Computed values

- gaseous CrS3, name: chromium trisulfide: ωB97X-D3(BJ) Cr–S interatomic distance (central atom to ligand) 2.017 angstrom, smallest S–Cr–S bond angle 115 deg, max. bond angle S-Cr-S 116 deg